Computed values

Q: What does an optimally tuned hybrid (PBE-based) give for CdSiN₂ [No. 33]?
A: The tuned share of exact exchange at short range is 22.9 % and the spread of the Wannier function that it's tuned on is 1.49 Å².

Q: What does an optimally tuned hybrid (PBE-based) give for anti-Ruddlesden–Popper Ca₄As₂O [No. 139]?
A: The tuned share of exact exchange at short range is 31.8 % and the spread of the Wannier function that it's tuned on is 3.17 Å².

Task: estimate the an optimally tuned hybrid (PBE-based) result for delta-PbRbI₃.
Answer: tuned share of exact exchange at short range 46.1 % and spread of the Wannier function that it's tuned on 2.40 Å²

Q: What does an optimally tuned hybrid (PBE-based) give for Ba3Sn2O7 [I4/mmm]?
A: The tuned share of exact exchange at short range is 23.2 % and the spread of the Wannier function that it's tuned on is 1.45 Å².

Task: estimate the an optimally tuned hybrid (PBE-based) result for Be₃BaO₄ [No. 190].
Answer: tuned share of exact exchange at short range 30.0 % and spread of the Wannier function that it's tuned on 1.61 Å²

Task: estimate the an optimally tuned hybrid (PBE-based) result for VInO₄ [No. 141].
Answer: tuned share of exact exchange at short range 19.8 % and spread of the Wannier function that it's tuned on 1.16 Å²

Q: What does an optimally tuned hybrid (PBE-based) give for AlCdCuTe₃ [No. 122]?
A: The tuned share of exact exchange at short range is 35.8 % and the spread of the Wannier function that it's tuned on is 3.15 Å².

Task: estimate the an optimally tuned hybrid (PBE-based) result for SnGeO4 [Cmmm].
Answer: tuned share of exact exchange at short range 25.4 % and spread of the Wannier function that it's tuned on 0.82 Å²